Bi2BrI5 (space group Cm) by PET-OMAD-S+D3(BJ) (machine-learned potential) → formation energy -0.85 eV/atom
Mg2CdZnO4 (space group P3m1), neutral Zn interstitial, 32-atom cell by HSE06+D4 → theoretical gap between filled and empty levels 1.002 eV
ordered Ge0.5Si0.5O2(1 0 0) surface (space group #65), 15.3 Å slab by r²SCAN → surface energy 1.38 J/m2
CdHgPCl (space group R3m), sheet, 1 layer by PET-MAD-S 1.6+D3(BJ) (machine-learned potential) → cleavage energy 0.29 J/m2